With r2SCAN on r2SCAN+rVV10 geometries, we obtain for intact adsorbed ZrCp(NMe2)3 on bare a-InGaZnO4 surface (coverage 0.86 per nm²) (remark: one small patch, and a learned potential made the glass; at best metastable, as a reacted form is lower) a vacuum-level shift upon adsorption (vs. the adsorbate-free surface) of -1.35 eV.

Calculations on the complex formed by a boron dopant on a silicon site and hydrogen in an interstitial position in alpha-quartz silicon dioxide [P3221] (charge -1, spin 1/2, about C1 symmetry, nucleus: O with 1 B at 1.47 Å and 1 Si at 1.58 Å, 2.21 Å from the atom with the most spin) with r2SCAN on HSE06 geometries (remark: this charge is never the stable one) yield a ¹⁷O nuclear quadrupole coupling e²Qq/h of -5.92 MHz and a spin density integrated over the atom's Voronoi cell of 0.042 electrons.